DFT results

the dissociation step *SiH(CH₃)₃ → *SiH(CH₃)₂ + *CH₃ on the (111) facet of Ni was studied in harmonic transition-state theory on optB88-vdW//rev-vdW-DF2 (remark: the same calculation in rev-vdW-DF2 missed its lab check on barriers; it probably has a faster way to split), where its decadic logarithm of the forward rate coefficient in s⁻¹ at 200 °C equals -2.2, its decadic logarithm of the forward rate coefficient in s⁻¹ at 300 °C equals 0.1, its decadic logarithm of the forward rate coefficient in s⁻¹ at 400 °C equals 1.7, its common logarithm of the rate constant of the back reaction in s⁻¹ per site, at 300 °C and unit coverages equals -6.2 and its log10 of the probability of reaction per surface impingement from the gas at 300 °C equals -10.5.
Within DLPNO-CCSD(T)/CBS//B3LYP-D4 plus ωB97M-V/SMD solvation with no outer waters and a literature proton hydration energy, the reaction [Sn(OH)₂(H₂O)₄]²⁺ ⇌ [Sn(OH)₃(H₂O)₃]⁺ + H⁺ in aqueous solution (remark: the same calculation in ωB97M-V/SMD missed its lab check; the method's mean absolute error on like measurements is 4.4 log units) is found to have an acid ionization constant (pK_a) at 25 °C of -5.8.
Ge,Ti-codoped polar orthorhombic ZrO₂ (Pca2₁) with 3.12% Ge and 3.12% Ti on the cation sites (stress-free, Zr₃₀GeTiO₆₄ SQS supercell, one configuration) was studied in r2SCAN+rVV10, where its Ge effective coordination number equals 5.2, its d_mean(Ge), bond length equals 1.906 Å, its Zr effective coordination number equals 6.6, its d_mean(Zr), bond length equals 2.139 Å, its Ti effective coordination number equals 5.6 and its d_mean(Ti), bond length equals 1.990 Å.
Within B2GP-PLYP-D3(BJ)//ωB97X-D3(BJ), the gas-phase ion-pair formation e⁻ + SiEtCl → SiCl⁻ + C2H5⁺ + e⁻ (remark: not checked against measurements) is found to have a thermochemical threshold at 0 K of 9.81 eV.
Within DD-r2SCAN, the P-P pair (P_Si–P_C) in 4H-SiC (ground-state structure at each charge state q) (remark: the pair may not be bound; not checked against measurements) is found to have a lowest principal value of the defect elastic dipole, q = +2, Fermi energy at the valence-band maximum (expansion positive) of 8.0 eV, a P2 (principal elastic dipole components ordered P1 ≤ P2 ≤ P3, positive = expansive), q = +2, EF = E_VBM of 16.3 eV and an elastic dipole tensor, max. principal value (q = +2, EF at VBM, > 0 for expansion) of 17.1 eV.
wurtzite GaN with Sc on 16.7% of the cation sites ((0001) film at +3% biaxial strain, one quasi-random Ga40Sc8N48 cell) was studied in r2SCAN+rVV10, where its average Bader charge of Ga equals 1.64 e, its average Bader charge of Sc equals 1.92 e and its average Bader charge of N equals -1.69 e.
Within PW6B95-D3(BJ)//ωB97X-D3(BJ), the protonolysis reaction GaF₃(g) + HCOOH(g) → Ga(HCOO)F₂(g) + HF(g) (remark: the same calculation in ωB97M-V missed its lab check on activation energies; the saddle lies below the separated products) is found to have an enthalpic barrier at 298 K from infinitely separated reactants along the singlet reaction path of -60.5 kJ mol⁻¹.
Within r2SCAN-D4//ωB97X-D3(BJ), the gas-phase dissociation Ge(OH)(Me-amd) → Ge(Me-amd) + OH (Me-amd: N,N'-dimethylacetamidinato) (remark: not checked against measurements) is found to have a 0 K bond dissociation energy of 4.00 eV.
Within r2SCAN+rVV10, rock-salt MgO with 4 Be for Mg in 16 formula units (one quasi-random cell, (111) film clamped to the lattice of TiN, space group P1) (remark: not checked against measurements; for one orientation of the dopants) is found to have an average bond length at the Be sites of 1.594 Å, a length of the shortest bond to any beryllium atom of 1.545 Å, an effective coordination number (ECoN) of Be of 2.9, a maximum displacement d_max of Be from its ideal site of 1.02 Å, an average bond length at the Mg sites of 2.096 Å and a length of the shortest bond to any magnesium atom of 1.973 Å.
Within rev-vdW-DF2//r2SCAN+rVV10, the reaction RuCp2 → Ru(C5H5)* + C5H5* (dissociative adsorption) on (0001)-oriented Ru surface carrying 25% of a monolayer of O in hcp hollows with 2×2 ordering (A = 1.01 nm² per surface cell) (remark: not checked against measurements) is found to have an E_ads before reaction (negative = bound) of -0.87 eV, an E(product) − E(separated reactants) of -0.71 eV and an energy of the product at the best site found, relative to the separated reactants of -1.95 eV.
Within PBE0-D3(BJ), the gas-phase reaction HfF4(NH2Me) → HfF4 + MeNH2 is found to have a reactant Hf-N distance to the leaving group of 2.406 Å, a total Wiberg-Mayer bond order to the leaving ligand of 0.32, a relaxed force constant of the bond that breaks of 91 N/m, a Q_Bader(L), L = leaving ligand, reactant geometry of 0.10 e and an electronic dissociation energy to unrelaxed fragments of 139 kJ mol⁻¹.
gaseous ZrF4(CO) (name: carbonyltetrafluorozirconium) was studied in ωB97X-D3(BJ), where its q_Hirshfeld(Zr) equals 0.93 e, its Hirshfeld atomic charge of each F equals -0.27 e and its Hirshfeld partial charge on the carbonyl (CO) ligand equals 0.16 e.
Within ωB97M-V/SMD//B3LYP-D4, the aqueous cleavage of the Si-O bond of Si(CH2Cl)(OH)2-OSiH3 (a cluster model of a low-k film or a silane's monolayer) by water (associative route in pure H₂O, 3 explicit waters in addition to the reactants) (remark: this method missed its lab check; the change with temperature is unreliable) is found to have an overall free-energy barrier ΔG‡ (80 °C, largest climb from the reactants or any earlier minimum) of 103.2 kJ mol⁻¹, a per-bond log10 TST rate (rate in s⁻¹) in water alone at T = 80 °C of -2.4, an overall free-energy barrier ΔG‡ (160 °C, largest climb from the reactants or any earlier minimum) of 119.3 kJ mol⁻¹ and a per-bond log10 TST rate (rate in s⁻¹) in water alone at T = 160 °C of -1.4.
A Cu substitutional on Hf in monoclinic HfO₂ (charge +1, spin 1, about C1 symmetry, nucleus: O with 1 Cu at 1.80 Å and 2 Hf at 2.08 to 2.20 Å, 2.62 Å from the atom with the most spin) was studied in HSE (remark: a lower, rearranged state exists; the ground state is unsure), where its principal component of A(¹⁷O) with the smallest absolute value equals 0.41 MHz, its ¹⁷O HFC principal value Aii (second largest in magnitude) equals 3.71 MHz, its ¹⁷O A-tensor eigenvalue of largest magnitude equals -9.79 MHz and its core correction A1c to the ¹⁷O Fermi-contact hyperfine coupling equals 2.91 MHz.
Pca2₁ HfO₂ with 3.12% Mg on cation sites, compensated by vacancies on 1.56% of O sites (-3% biaxially strained (111) film, disorder represented by a single Hf₃₁MgO₆₃ SQS, concerted polarization flip, polar and spacer layers exchanging roles) was studied in GGA-PBEsol (remark: not checked against measurements), where its ferroelectric switching barrier equals 44.7 meV per formula unit, its energy of the switched state referenced to the as-built state, dopants staying on the same sites equals 31.7 meV per formula unit and its ferroelectric polarization Ps along c, half of the total reversal 2P_s equals 56.0 μC/cm2.
A Fe substitutional on Al in alpha-Al₂O₃ (charge -1, spin 2, about C1 symmetry, nucleus: O with 3 Al at 1.80 to 1.91 Å and 1 Fe at 2.01 Å, 2.01 Å from the atom with the most spin) was studied in HSE, where its Fermi contact hyperfine coupling a_iso of ¹⁷O equals -9.32 MHz, its ¹⁷O anisotropic HFCC A_aniso (A∥ = A_iso + 2A_aniso) equals -2.02 MHz, its CQ(¹⁷O) equals 2.16 MHz, its asymmetry of the EFG tensor equals 0.86, its site spin magnetisation (Voronoi-cell integration) equals 0.046 electrons and its s-orbital spin population in the atom's PAW sphere equals 0.004 electrons.